one-shot HSE06 on r2SCAN+rVV10 orbitals and geometries gives a free-standing (100) slab of tetragonal (P42/nmc) HfO2 with 8 cation layers ((a, b, c) = (3.6, 3.6, 5.2) Å for indexing, 2:1 Cl-for-O exchange on both faces, 1 O replaced per face per 37 Å² cell) (remark: not checked against measurements) an energy of the crystal that it was cut from relative to the bulk monoclinic (P21/c) phase of 155.5 meV per cation.